First-principles data

Within ωB97M-V/SMD//B3LYP-D4, water-induced In–N bond scission in aqueous In(OH)F(H2O)-NHIn(OH)2(H2O) (a molecular model of InN) (+3 explicit H2O, pure H2O, hydrolysis) (remark: this method missed its lab check; the metal has fewer neighbors than in many solids, so may react far more easily than its film; the metal may hold too few waters; ωB97M-V's barriers on metals are below measured ones; forms with a further bridge, which can be much lower, were left out) is found to have a solvation contribution to the Gibbs free energy of activation (implicit solvent, 25 °C) of -23.2 kJ mol⁻¹, a ΔZPE‡ at 25 °C of 1.0 kJ mol⁻¹, a thermal enthalpy term in the activation free energy at 25 °C of -4.3 kJ mol⁻¹ and an entropic contribution (−TΔS‡) to the Gibbs free energy of activation at 25 °C of 9.7 kJ mol⁻¹.